Simulation summary

We ran r2SCAN+U shifted to the HSE06 gap on Ra2GdMoO6 in I4/mmm and found that its calculated offset of the absorption onset above the band gap is 1.82 eV, its energy at which direct absorption first reaches 10 per micrometre is 3.08 eV, its direct optical absorption coefficient α at λ = 589 nm is 0.12 per μm and its theoretical maximum power conversion efficiency of a 0.5 μm thick solar cell from direct absorption is 4.3 %.
When W3Te2Se4 in P-6m2 is calculated with r2SCAN shifted to the HSE06 gap + SOC, the calculated offset of the absorption onset above the band gap is 0.53 eV, the energy at which direct absorption first reaches 10 per micrometre is 1.88 eV, the direct optical absorption coefficient α at λ = 589 nm is 17 per μm and the theoretical maximum power conversion efficiency of a 0.5 μm thick solar cell from direct absorption is 18.0 %.
When C15H8O7S in P-1 is calculated with r2SCAN+rVV10 shifted to the HSE06 gap, the calculated offset of the absorption onset above the band gap is 0.05 eV, the energy at which direct absorption first reaches 10 per micrometre is 2.30 eV, the direct optical absorption coefficient α at λ = 589 nm is 0.00 per μm and the theoretical maximum power conversion efficiency of a 0.5 μm thick solar cell from direct absorption is 16.5 %.
We ran r2SCAN+rVV10 shifted to the HSE06 gap on CuScSnTe3 in Cmcm and found that its calculated offset of the absorption onset above the band gap is 0.86 eV, its energy at which direct absorption first reaches 10 per micrometre is 1.80 eV, its direct optical absorption coefficient α at λ = 589 nm is 36 per μm and its theoretical maximum power conversion efficiency of a 0.5 μm thick solar cell from direct absorption is 9.4 %.
When CeSe4Cl6 in P-1 is calculated with r2SCAN+rVV10 shifted to the HSE06 gap, the calculated offset of the absorption onset above the band gap is 0.21 eV, the energy at which direct absorption first reaches 10 per micrometre is 2.39 eV, the direct optical absorption coefficient α at λ = 589 nm is 0.00 per μm and the theoretical maximum power conversion efficiency of a 0.5 μm thick solar cell from direct absorption is 14.1 %.
When FeTiMoO6 in P42nm is calculated with r2SCAN+U shifted to the HSE06 gap, the calculated offset of the absorption onset above the band gap is 0.13 eV, the energy at which direct absorption first reaches 10 per micrometre is 1.61 eV, the direct optical absorption coefficient α at λ = 589 nm is 2.8 per μm and the theoretical maximum power conversion efficiency of a 0.5 μm thick solar cell from direct absorption is 28.8 %.
When CaYAuTe2Se in Cmcm is calculated with r2SCAN+rVV10 shifted to the HSE06 gap, the calculated offset of the absorption onset above the band gap is 0.43 eV, the energy at which direct absorption first reaches 10 per micrometre is 2.32 eV, the direct optical absorption coefficient α at λ = 589 nm is 7.3 per μm and the theoretical maximum power conversion efficiency of a 0.5 μm thick solar cell from direct absorption is 22.2 %.
We ran r2SCAN+rVV10 shifted to the HSE06 gap on LiYUSe4 in Imma and found that its calculated offset of the absorption onset above the band gap is 0.10 eV, its energy at which direct absorption first reaches 10 per micrometre is 2.58 eV, its direct optical absorption coefficient α at λ = 589 nm is 0.00 per μm and its theoretical maximum power conversion efficiency of a 0.5 μm thick solar cell from direct absorption is 14.2 %.
When SrYCuS3 in P21/m is calculated with r2SCAN shifted to the HSE06 gap, the calculated offset of the absorption onset above the band gap is 0.88 eV, the energy at which direct absorption first reaches 10 per micrometre is 3.57 eV, the direct optical absorption coefficient α at λ = 589 nm is 0.27 per μm and the theoretical maximum power conversion efficiency of a 0.5 μm thick solar cell from direct absorption is 8.8 %.
We ran r2SCAN+rVV10 shifted to the HSE06 gap on Bi2Se2S in Immm and found that its calculated offset of the absorption onset above the band gap is 0.08 eV, its energy at which direct absorption first reaches 10 per micrometre is 1.16 eV, its direct optical absorption coefficient α at λ = 589 nm is 42 per μm and its theoretical maximum power conversion efficiency of a 0.5 μm thick solar cell from direct absorption is 24.6 %.
When SrSb2S4 in Cmcm is calculated with r2SCAN+rVV10 shifted to the HSE06 gap, the calculated offset of the absorption onset above the band gap is 0.27 eV, the energy at which direct absorption first reaches 10 per micrometre is 1.66 eV, the direct optical absorption coefficient α at λ = 589 nm is 32 per μm and the theoretical maximum power conversion efficiency of a 0.5 μm thick solar cell from direct absorption is 19.9 %.
We ran r2SCAN+U shifted to the HSE06 gap on Fe3O2F4 in C2/m and found that its calculated offset of the absorption onset above the band gap is 0.02 eV, its energy at which direct absorption first reaches 10 per micrometre is 1.39 eV, its direct optical absorption coefficient α at λ = 589 nm is 0.19 per μm and its theoretical maximum power conversion efficiency of a 0.5 μm thick solar cell from direct absorption is 11.6 %.